Calculated properties

crystal; system; theory; remark; energy of the initial state relative to the neutral passivated site alone and a free H atom [eV]; energy of the transition state relative to the neutral passivated site alone and a free H atom [eV]
threefold-coordinated As atom (two Ga neighbors, one Al neighbor, one dangling bond) near the Al₂O₃/As-terminated GaAs(001) interface; 1.0 Å into the GaAs from interface 2, the lower As-terminated (001) face of GaAs against Al2O3, total charge 0, reaction: As• + H2 → As-H + H; r2SCAN+rVV10; "one path at one site in one model; the released atom ends up bonded, not free; not checked against measurements"; -1.68; -1.20